First-principles data

r²SCAN predicts that RuNi in P3̄m1 has a lattice constant a of 2.647 Å, a lattice constant c of 8.052 Å, a density of 10.86 g/cm³ and a mean distance to the nearest neighbour of 2.496 Å.
MACE-MPA-0 (machine-learned potential) gives W₂VMo₃Cr₂ in I4mm a formation energy of -0.01 eV/atom.